Formula; System; Method; Remark; Result
OH-terminated amorphous Al2O3 (7.2 OH nm⁻²); "surface O atom (bonded to 2 Al, and to Ti of the adsorbate; accepting an H bond from O; 2.4 Å below the adsorbate-free surface's top heavy atom) beside intact adsorbed TiCl4, surface coverage 0.90 nm⁻²"; HSE06 ΔSCF on r2SCAN+rVV10 geometries; "its lab check passed, but had no case like this; one small patch, and a learned potential made the glass; the surface is metastable, as it has a lower form"; "O 1s core-level binding energy (CLBE, from the surface's pre-adsorption vacuum level, aligned to one measured peak) 536.05 eV; O 1s chemical shift referenced to the substrate's own O 1s line 0.06 eV"
Σ13 (320)[001] symmetric tilt grain boundary in rock-salt TaC; -; PBEsol + Landauer transport; the same calculation in r2SCAN missed its lab check on pure metals' clean boundaries; "RA product 1.36 fΩ m²; mean electron reflection probability 59.1 %; conductance per area from the Landauer formula 0.4348 ×10¹⁵ S/m²"
amorphous InGaZnO4; "O atom (bonded to 1 Ga and 3 Zn; 1.97 Å from the defect) at interstitial H (charge +1; as a hydroxyl; nearest metals Zn at 2.3 Å, In at 2.5 Å, In at 2.6 Å, Ga at 2.8 Å and Zn at 3.0 Å)"; HSE06 on r2SCAN geometries; "such values missed their lab check; a learned potential made the glass; the sign means little, as η is near 1"; C_Q (e²qQ/h) of ¹⁷O -3.79 MHz
cubic rocksalt (B1) Al0.67Sc0.33N with 25% gallium substitution on the cation sublattice; fully relaxed, single Al20Sc16Ga12N48 SQS; r2SCAN+rVV10; -; a-axis length 4.252 Å